First-principles data

* HfZrTiSe4S2 [Cm]: OFR2 (remark: doubtful: it includes the strain energy of another functional's geometry) HfZrTiS6–HfZrTiSe6 mixing energy (Cm endmembers as reference) -3.983 meV atom⁻¹
* HfZrTiSe5S [Cm]: rev-vdW-DF2 (remark: doubtful: it includes the strain energy of another functional's geometry) HfZrTiS6–HfZrTiSe6 mixing energy (Cm endmembers as reference) 4.677 meV atom⁻¹